Crystal	Space group	Case	Functional	Remark	Result
low-density amorphous InGaZnO4 (5.24 g/cm³)	-	Ga atom (bonded to 4 O at 1.80 to 1.88 Å), no defects, quench #8	r2SCAN with semicore states	such values missed their lab check; a learned potential made the glass; the sign means little, as η is near 1	C_Q(⁷¹Ga) 18.4 MHz
pristine p(2×2)-reconstructed Si(100) with buckled dimers	-	W atom (in Cl2OW; bonded to O and 2 Cl, and to Si of the surface) of reacted WOCl4 (split into Cl2OW (on Si) and 2 × Cl (on Si)), adsorbate coverage of 0.85 per nm²	r2SCAN on r2SCAN+rVV10 geometries	other products may be lower	net Bader charge of the tungsten atom in the ground state 1.30 e
aqueous cleavage of the Si-N bond of SiCl(OH)2-NHSiH3 (a cluster model of nitride with leftover Cl) by OH⁻	-	3 additional explicit water molecules, 1 M etchant, associative mechanism	ωB97M-V/SMD//B3LYP-D4	this method missed its lab check; a lower path may exist; ωB97M-V's Si-N barriers are far below those from measured etch rates	gas-phase ΔE_el part of the activation Gibbs energy at 25 °C 33.9 kJ/mol; contribution of implicit solvation to the free energy of activation at 25 °C 44.1 kJ/mol; zero-point energy contribution to the Gibbs free energy of activation at 25 °C -6.8 kJ/mol; ΔH‡_thermal (25 °C, excl. ZPE) -5.8 kJ/mol; entropic contribution (−TΔS‡) to the Gibbs free energy of activation at 25 °C 11.0 kJ/mol
Si-terminated MoSi2(10-11) slab (hexagonal bulk structure) with CH3C(CH3)NH adsorbed	-	-	detailed balance with unit sticking on r2SCAN+rVV10//rev-vdW-DF2	the same calculation in rev-vdW-DF2 missed its lab check on binding energies	log10(k_des/s⁻¹) at 200 °C -2.8; log10(k_des/s⁻¹) at 300 °C 1.0; log10(k_des/s⁻¹) at 400 °C 3.7
amorphous InGaZnO_x (In/Ga/Zn molar ratio 3/1/1)	-	O atom (neighbours Ga at 1.92 Å (which has 4 O), Zn at 1.99 Å (4 O), In at 2.15 Å (5 O), In at 2.48 Å (6 O); 2.55 Å from the defect) at an O vacancy (charge 0; the missing O was bonded to 2 In, 1 Ga and 1 Zn; nearest metals In at 1.4 Å, Ga at 1.7 Å, Zn at 2.5 Å, In at 2.5 Å and In at 3.7 Å)	r2SCAN meta-GGA	such values missed their lab check; a learned potential made the glass	¹⁷O quadrupolar coupling constant C_Q 2.79 MHz; electric-field-gradient (EFG) asymmetry η 0.68
clean Mo(110)	-	reaction Mo(PhEt)2 → C16H19Mo* + H* (by C-H scission; Mo(PhEt)2 = bis(ethylbenzene)molybdenum) at a full inhibitor layer of pyridine (bound by pyridine → C5H4N* + ½ H2; 4.6 per nm²), less one molecule per cell,, 1.54 nm² of surface per supercell	rev-vdW-DF2//r2SCAN+rVV10	not checked against measurements; a spectator ligand has slipped on or left its metal; a structure isn't fully relaxed	transition-state energy relative to the separated reactants 1.26 eV; change in transition-state energy due to the inhibitor (inhibited − uninhibited, most favorable site on each) 4.35 eV; energy change of reaction from isolated reactants to adsorbed products -0.02 eV
hydrogen ingress at the (0001) face of ruthenium	-	initial state: most stable surface site, final state: most stable subsurface site down to 2.15 Å, moving atom: the most weakly adsorbed of 9 H per cell (15.7 nm⁻²), others remain adsorbed	r2SCAN+rVV10 on rescaled rev-vdW-DF2 geometries	not checked against measurements	energy barrier for the entire pathway, neglecting zero-point vibrational energy 0.98 eV
beta-Si3N4	P63/m	vacancy of N, in its lowest form at each charge	HSE06 hybrid DFT	the supercell may bias an open shell's anisotropy; a charge isn't stable at this strain; not checked against measurements	(+1/0) charge transition level above the VBM at -2% biaxial strain in the (001) plane 2.902 eV